Calculated properties

1. the gas-phase dissociative ionization e⁻ + TeHMe → TeH + CH3⁺ + 2 e⁻: PBE0-D3(BJ)//ωB97X-D3(BJ) (remark: not checked against measurements) thermochemical threshold at 0 K 12.19 eV